First-principles data

Compound	Symmetry	Case	Functional	DOS within ~0.4 eV of E_F [states/eV per atom]
LaCe2Sn3Bi6	C2/m	+2% uniaxial strain along [010]	HSE	0.719